{"compound": "film of NbB2 (10-11) [P6/mmm] on BaCu2O2 (101) [I41/amd]", "method": "r²SCAN+rVV10 with HSE06 band edges", "remark": "this method failed a lab check: a barrier's change between two metals on one substrate", "electron barrier [eV]": 0.41, "hole barrier [eV]": 2.18}
{"compound": "film of W (110) [Im-3m] on TaVO5 (100) [Pnma]", "method": "r²SCAN+rVV10 with HSE06 band edges", "remark": "this method failed a lab check: a barrier's change between two metals on one substrate", "electron barrier [eV]": 0.16, "hole barrier [eV]": 3.34}
{"compound": "amorphous Ho0.9Ca0.1O1.45 on GaN", "method": "r²SCAN", "remark": "a learned potential made the glass", "insulator density [g/cm³]": 7.957, "insulator's optical permittivity": 3.749}
{"compound": "BaTiO3 (100) [P4mm]/MgF2 (100) [P42/mnm]", "method": "r²SCAN+rVV10", "work of separation [J/m²]": 0.74, "shortest distance across [Å]": 1.96, "interface dipole [eV]": -0.92}